Calculated properties

ordered Mg₀.₅Zn₀.₅O (space group C2/m), Au substituting for Zn (Au_Zn) (site 2 of 2), 1/6 substitution by DFT (LDA) -> calculated electronic gap between occupied and empty levels 0.000 eV
ordered MoS₀.₅Se₀.₅Te (space group P3m1), Bi substituting for Mo (Bi_Mo) (next to 6 Te), 1/8 substitution by vdW-DF-C09 -> calculated electronic gap between occupied and empty levels 0.000 eV
In2GaSbAs2 (space group P3m1) by hybrid DFT (HSE06) -> calculated electronic gap between occupied and empty levels 0.168 eV
In₅GaP₆ (space group P3m1), neutral vacant In site (Va_In) (site 3 of 5), 36-site supercell by DFT-PBEsol -> calculated electronic gap between occupied and empty levels 0.000 eV